Formula; Space group; System; Theory; Result
MoTlOF2; P4/mmm; P4/mmm order; PBEsol+DMFT; "largest lasting moment of a d shell in the paramagnet 1.582 μB; largest instantaneous moment of a d shell 2.096 μB; mass enhancement of the quasiparticles 3.408"
BaNiO3-type barium titanium selenide; -; -2% uniaxial strain along [0001]; PBEsol+DMFT; "largest lasting moment of a d shell in the paramagnet 0.070 μB; largest instantaneous moment of a d shell 1.475 μB; mass enhancement of the quasiparticles 1.051"
Hf4MnCu; P4/mmm; -0.5% uniaxial strain along [100]; PBEsol+DMFT; "largest lasting moment of a d shell in the paramagnet 0.845 μB; largest instantaneous moment of a d shell 1.977 μB; mass enhancement of the quasiparticles 1.393"
Sr3NiO4; Pm-3m; on the lattice of Sr3PbO4; PBEsol+DMFT; "largest lasting moment of a d shell in the paramagnet 1.959 μB; largest instantaneous moment of a d shell 1.972 μB"
MnCo2Zn3; Cmmm; -; PBEsol+DMFT; "largest lasting moment of a d shell in the paramagnet 3.121 μB; largest instantaneous moment of a d shell 3.325 μB"
LiAgCu4Ga2S8; Amm2; -2% biaxial strain in the (010) plane; PBEsol+DMFT; "largest lasting moment of a d shell in the paramagnet 0.039 μB; largest instantaneous moment of a d shell 0.484 μB; mass enhancement of the quasiparticles 1.027"
CsCrTe2; R3m; -0.5% biaxial strain in the (0001) plane; PBEsol+DMFT; "largest lasting moment of a d shell in the paramagnet 3.381 μB; largest instantaneous moment of a d shell 3.578 μB"
La3NbSb5; P63/mcm; -; PBEsol+DMFT; "largest lasting moment of a d shell in the paramagnet 0.227 μB; largest instantaneous moment of a d shell 1.756 μB; mass enhancement of the quasiparticles 1.076"
Ta4FeP; P4/mcc; +2.4% biaxial strain in the (001) plane; PBEsol+DMFT; "largest lasting moment of a d shell in the paramagnet 0.323 μB; largest instantaneous moment of a d shell 1.770 μB; mass enhancement of the quasiparticles 1.135"
NbNi2; Immm; +3.6% shear strain between [001] and [100]; PBEsol+DMFT; "largest lasting moment of a d shell in the paramagnet 0.088 μB; largest instantaneous moment of a d shell 1.748 μB; mass enhancement of the quasiparticles 1.314"
VPt3Se6Te2; P3m1; -; PBEsol+DMFT; "largest lasting moment of a d shell in the paramagnet 2.117 μB; largest instantaneous moment of a d shell 2.518 μB"
AuNi5; C2/m; at 16 GPa; PBEsol+DMFT; "largest lasting moment of a d shell in the paramagnet 0.326 μB; largest instantaneous moment of a d shell 1.034 μB; mass enhancement of the quasiparticles 2.224"